Formula, Symmetry, Case, Method, Remark, Result
zinc-blende GeSi, F-43m, "Mn on Ge's site, ordered model, neutral, 3 unpaired electrons, 1e20 defects/cm³", r2SCAN + T-matrix and Boltzmann transport, "this method missed its lab check; leaves out scattering by the defect's spin or reorientation; rough, as its electronic state depends on the k-points; the real, disordered material conducts heat much less well", phonon thermal conductivity at 300 K with the defect's mass mismatch but unchanged force constants 117 W/(m·K); lattice thermal conductivity at 300 K with defect scattering from force-constant changes only 27.6 W/(m·K)
zincblende GaAs, -, "Sb(As), uncharged", PBEsol (partly with r2SCAN force constants) + T-matrix and Boltzmann transport, the same calculation in r2SCAN missed its lab check, "lattice thermal conductivity (LTC) with 1 × 10^17 defects/cm^3 at T = 300 K 35.9 W/(m·K); lattice thermal conductivity κL (300 K, 1e18 defects/cm³) 35.8 W/(m·K); lattice thermal conductivity (LTC) with 1 × 10^19 defects/cm^3 at T = 300 K 34.8 W/(m·K); κph (T = 300 K, N_def = 1 × 10²⁰ cm⁻³) 29.1 W/(m·K); κ_lat(300 K) at a defect concentration of 1×10²¹ cm⁻³ 17.2 W/(m·K)"